Simulation summary

| formula | symmetry | theory | result |
|---|---|---|---|
| VTiS2 | P-31m, #162 | r²SCAN | electronic DOS in a window of about ±0.4 eV centered on the Fermi energy 0.733 states/eV per atom |
| Pt5Mn | Amm2, #38 | GGA-PBEsol | electronic DOS in a window of about ±0.4 eV centered on the Fermi energy 1.197 states/eV per atom; maximum local spin moment 3.697 μB |